r²SCAN molecular dynamics gives one impact of a neutral 5 eV H atom on HfO$_2$($\bar{1}$11) (monoclinic, clean surface) (normal impact, in-plane distance from the aim point 0.80 Å for O (depth 1.2 Å) and 1.59 Å for Hf (depth 1.2 Å), sample at 0 K, depths referenced to the topmost host atom, negative outward) (remark: the total energy wasn't well conserved; one trajectory, not a mean) an increase in potential energy at t = 0.3 fs of -0.05 eV, an increase in potential energy at t = 2.3 fs of -0.10 eV, an increase in potential energy at t = 4.3 fs of -0.13 eV, an increase in potential energy at t = 6.3 fs of 0.07 eV, an increase in potential energy at t = 8.5 fs of 1.00 eV and an increase in potential energy at t = 11.7 fs of 2.98 eV.

r²SCAN molecular dynamics gives one impact of a neutral 25 eV Ar atom on clean TiN(100) surface (impinging along the normal 0.1 Å from the top atom (N), path 0.10 Å from N at the top and 0.10 Å from Ti sunk 2.2 Å below the top, 0 K substrate, depth positive below the host's top atom, negative above) (remark: one trajectory, not a mean) an increase in potential energy at t = 180.1 fs of 9.65 eV and an increase in potential energy at t = 221.4 fs of 9.63 eV.

r²SCAN molecular dynamics predicts that the recoil ejection of SiBr from the surface of H/Si(100)-(2×1) (1 H per dimer atom, then H → Br at 0.8 nm⁻²) (19.06 eV of recoil energy imparted along the outward normal to the entire SiBr moiety, attached via 3 Si–Si bonds with its Si lying 2.08 Å beneath the topmost atom, 1.18 nm² simulation cell, 0 K, single run) has an increase in potential energy at t = 9.02 fs of 0.92 eV, an increase in potential energy at t = 18.4 fs of 2.66 eV, an increase in potential energy at t = 28.01 fs of 4.37 eV, an increase in potential energy at t = 37.96 fs of 5.54 eV, an increase in potential energy at t = 50 fs of 6.57 eV and an increase in potential energy at t = 60.77 fs of 7.41 eV.